Pd5Cu7 (C2/m), platinum on the palladium site (Pt_Pd) (next to 10 Cu and 2 Pd), 6.67% Pt
functional: HSE
density of states within about 0.4 eV of the Fermi level: 0.254 states/eV per atom